Computed values

- ScNiAlN (P4/nmm), (101) surface, 9.4 Å film: r2SCAN surface energy γ 1.59 J/m2
- IrIn (#12), (100) slab, 12.0 Å film: LDA (remark: doubtful: it includes the strain energy of another functional's geometry) surface energy γ 2.01 J/m2
- Zr₃TiAs₄ (#156), (11-20) slab, 3.7 Å film: HSE06 (remark: doubtful: it includes the strain energy of another functional's geometry) surface energy γ 1.08 J/m2
- Na₃Ba₃As₂Bi (#189), (10-10) slab, 14.2 Å film: PET-OMat-S (machine-learned potential) surface energy γ 0.42 J/m2
- SrCuGe (#187), (11-20) slab, 10.4 Å film: PET-MAD-S 1.6 (machine-learned potential) surface energy γ 0.96 J/m2
- MnFe₈ (#139), (110) slab, 11.8 Å film: WC (remark: doubtful: it includes the strain energy of another functional's geometry) surface energy γ 2.90 J/m2
- Y₅Bi₄S (#87), (001) slab, 9.2 Å film: PET-OMAD-S (machine-learned potential) surface energy γ 0.52 J/m2
- TiAg₄ (#87), (100) slab, 16.1 Å film: HSEsol (remark: doubtful: it includes the strain energy of another functional's geometry) surface energy γ 1.78 J/m2
- Cu₅Al₄ (#139), (110) slab, 5.6 Å film: HISS (remark: doubtful: it includes the strain energy of another functional's geometry) surface energy γ 1.47 J/m2
- TiW2NbO8 (Cmm2), (010) surface, 6.9 Å film: HSE06 (remark: doubtful: it includes the strain energy of another functional's geometry) surface energy γ 1.09 J/m2
- L12 AuCu3 (Pm-3m), (311) surface, 4.5 Å film: r2SCAN surface energy γ 1.52 J/m2
- Co₃CuAl₂ (#156), (11-20) slab, 5.2 Å film: PET-OMat-S (machine-learned potential) surface energy γ 1.70 J/m2
- Pt3Au (Pmmm), (110) surface, 6.9 Å film: AM05 (remark: doubtful: it includes the strain energy of another functional's geometry) surface energy γ 1.90 J/m2
- SrPtZn (#189), (10-10) slab, 6.3 Å film: HSE06 (remark: doubtful: it includes the strain energy of another functional's geometry) surface energy γ 0.82 J/m2
- Cs4PtO4 (C2/m), (010) surface, 9.9 Å film: PBEsol surface energy γ 0.45 J/m2
- NiSiO₃ (nickel metasilicate) (#15), (001) slab, 9.7 Å film: PET-OMat-S (machine-learned potential) (remark: doubtful: the cells may differ in a second way, such as a distortion that only some of them made, so their differences needn't come from the stated change) surface energy γ 1.12 J/m2
- Ca₃RhCu (#59), (001) slab, 12.9 Å film: PBEsol surface energy γ 0.66 J/m2
- CuAlSe2 (P42/m), (101) surface, 4.2 Å film: PBEsol+D3(BJ) (remark: doubtful: it includes the strain energy of another functional's geometry) surface energy γ 0.57 J/m2
- Cd₅S₂Se₃ (#5), (100) slab, 18.9 Å film: TM (remark: doubtful: it includes the strain energy of another functional's geometry) surface energy γ 0.70 J/m2
- Hf₆GaBi₂ (#189), (10-10) slab, 19.7 Å film: SevenNet-l3i5 (machine-learned potential) surface energy γ 0.80 J/m2
- TiV4Cr (C2/m), (010) surface, 4.1 Å film: HSE06 (remark: doubtful: it includes the strain energy of another functional's geometry) surface energy γ 2.46 J/m2
- Pd₄Te (#114), (110) slab, 3.8 Å film: PBEsol surface energy γ 1.44 J/m2
- MoPt4 (I4/m), (100) surface, 12.4 Å film: MEAM (force field) surface energy γ 2.63 J/m2
- Mg₄LaIr₂ (#136), (001) slab, 10.0 Å film: r²SCAN+rVV10 (remark: doubtful: it includes the strain energy of another functional's geometry) surface energy γ 1.41 J/m2
- YTaN₂O (#26), (110) slab, 9.4 Å film: r2SCAN surface energy γ 1.50 J/m2
- Ti2ZnGe3 (Amm2), (010) surface, 3.7 Å film: SG4 (remark: doubtful: it includes the strain energy of another functional's geometry) surface energy γ 1.88 J/m2
- ZrNbGa (I4/mmm), (100) surface, 5.7 Å film: r2SCAN surface energy γ 2.30 J/m2
- YPo (Fm-3m), (10-10) surface, 6.3 Å film: PET-MAD-S 1.6 (machine-learned potential) surface energy γ 0.65 J/m2
- Ga₄AlN₂As₃ (#160), (11-20) slab, 7.3 Å film: HSE06 (remark: doubtful: it includes the strain energy of another functional's geometry) surface energy γ 0.06 J/m2
- Hf2Au2In (P42/mnm), (100) surface, 11.2 Å film: r2SCAN surface energy γ 1.84 J/m2
- NbO₂ (niobium(IV) oxide) (#2), (010) slab, 8.6 Å film: PBEsol surface energy γ 0.87 J/m2
- CaHOAt (#12), (010) slab, 10.4 Å film: r2SCAN surface energy γ 0.34 J/m2